Calculated properties

| Formula | Case | Functional | Remark | log10 of the equilibrium fractional coverage of the molecular (non-dissociated) precursor state at 250 °C, ignoring its reactions |
|---|---|---|---|---|
| amorphous SiO2 with 4.1×10¹⁴ OH/cm² | ethanethiol adsorbed, 1.45 nm² surface unit cell, gas-phase pressure of 10 Pa | transition-state theory on r2SCAN+rVV10 | not checked against measurements; one patch of a glass that a learned potential made; the slab has a lower form | -5.0 |